{"formula": "orthorhombic Hf0.5Zr0.5O2 MIM structure (W(001) electrodes, O excess of 6.0 atoms/nm²)", "case": "N on O's site (in the electrode's outer plane that the polarization points towards; nearest its centre are N at 0.0 Å, W at 1.9 Å and W at 1.9 Å) in a stack", "xc": "PBEsol on r2SCAN geometries", "remark": "atoms' shifts narrowly missed their lab check; one small model of the interface; the stack has a lower, rebuilt form; includes a wider rearrangement of the stack; atoms move off their sites", "defect-induced W 4f core-level binding energy shift (initial-state approximation, single atom at 1.9 Å from the defect centre, lower-valued of 2 groups there) [eV]": -0.36, "initial-state W 4f BE shift due to the defect for the atom with the higher of 2 distinct values 1.9 Å from its center [eV]": 0.14, "defect-induced W 4f core-level binding energy shift (initial-state approximation, mean of 2 atoms at 2.2 Å from the defect centre) [eV]": 0.43, "defect-induced O 1s core-level binding-energy shift without final-state effects, for an individual atom 3.0 Å from the defect centre [eV]": 0.12, "defect-induced O 1s core-level binding-energy shift without final-state effects, for an individual atom 3.1 Å from the defect centre [eV]": 0.65, "defect-induced O 1s core-level binding-energy shift without final-state effects, for an individual atom 3.2 Å from the defect centre [eV]": 0.17}